Crystal & Space group & Case & Functional & Remark & log10 of the oxygen solubility (atoms per host atom) at 100 °C & log10 of the oxygen solubility (atoms per host atom) at 400 °C & log10 of the oxygen solubility (atoms per host atom) at 800 °C \\
\hline
copper & Fm$\bar{3}$m & oxygen interstitial, P_O$_2$ = 1 bar, solid solution only, compounds not considered & RPBE on rescaled r2SCAN geometries & the same calculation in r2SCAN missed its lab check on heats of solution & -11.0 & -8.2 & -6.8 \\